Simulation summary

formula	space group	system	functional	remark	¹²⁵Te principal hyperfine coupling of smallest magnitude [MHz]	¹²⁵Te hyperfine tensor eigenvalue middle in magnitude [MHz]	largest-magnitude principal value of the ¹²⁵Te hyperfine tensor [MHz]
diamond cubic Si	Fd-3m	Te on Si's site next to interstitial O, charge +1, spin 1/2, about Cs symmetry, nucleus: Te with 4 Si at 2.58 to 2.68 Å, part of the defect, 2.68 Å from the atom with the most spin	HSE06	probably depends on the cell's size; the isotropic part lacks core polarization; in a test radical the isotropic part was over 25% off the all-electron value	-3136	-3178	-3215